Computed values

At the GGA-PBEsol level, BaFeAsO6 (P312, no. 149) (remark: not the ground state) shows a mean electron effective mass of 1.08 m_e.
At the r2SCAN+D3(BJ) level, YSbO4 (P21/c, no. 14) shows a mean electron effective mass of 0.44 m_e.
According to r²SCAN, KNaTeCl6 (P312) (remark: doubtful) has a mean electron effective mass of 1.75 m_e.
According to AM05, CdSnO3 (Cmcm) has a mean electron effective mass of 0.14 m_e.
According to r²SCAN, CdZn7S7Se (P3m1, no. 156) has a mean electron effective mass of 0.19 m_e.
According to TASK, CdHgZn2Te4 (Cm, no. 8) has a mean electron effective mass of 0.10 m_e.
At the GGA-PBEsol level, InAl4P5 (I-4, no. 82) (remark: doubtful) shows a mean electron effective mass of 0.33 m_e.
According to mBEEF, K4SSe (P4/mmm, no. 123) has a mean electron effective mass of 0.39 m_e.